HSE06 gives N-on-O substitutional defect near the amorphous SiO2/amorphous InGaZnO4 heterointerface (distance to interface 1 = 0.3 Å, in a-SiO2, nearest neighbors 1 × In, 1 × Si, 1 × Zn) (remark: one site in one model; its depth differs with its charge; this method missed its lab check) an isotropic HFCC (14N) of the atom with the largest spin population, charge state +4 of 46.7 MHz.